formula  space group  functional  electronic density of states near the Fermi level (within about 0.2 eV) [states/eV per atom]
tin ditelluride  I4/mmm  rVV10  0.622